First-principles data

O vacancy decorated with 2 H atoms near the amorphous HfO$_2$/amorphous In$_3$GaZn$_2$O$_8$ interface, z = 0.5 Å into amorphous In$_3$GaZn$_2$O$_8$, with z = 0 at interface 2 by r²SCAN (remark: one site in one model; not checked against measurements) -> energy released on binding 2 free H atoms at constant charge 0 4.62 eV
O vacancy decorated with 2 H atoms near the amorphous HfO$_2$/amorphous InGa$_3$Zn$_2$O$_8$ interface, z = 1.4 Å into amorphous InGa$_3$Zn$_2$O$_8$, with z = 0 at interface 1 by HISS (remark: one site in one model; includes a wider rearrangement of the stack; the passivant doesn't stay bonded at the defect; not checked against measurements) -> energy released on binding 2 free H atoms at constant charge 0 4.13 eV, energy released on binding 2 free H atoms, for E$_F$ = E$_{CBM}$ of amorphous InGa$_3$Zn$_2$O$_8$ 5.85 eV